Calculated properties

Task: estimate the r²SCAN+rVV10 result for rhombohedral CrTlSe<sub>2</sub> in R3m.
Answer: mean atomic volume 23 Å3/atom

Q: What does r2SCAN meta-GGA give for LiPF6 in Cmc21?
A: The mean atomic volume is 12 Å3/atom.

Q: What does HSEsol give for Li5GaSe4 in Pm?
A: The mean atomic volume is 19 Å3/atom.

Q: What does r²SCAN+rVV10 give for monoclinic RbSeBr<sub>3</sub> in P2<sub>1</sub>/m?
A: The mean atomic volume is 34 Å3/atom.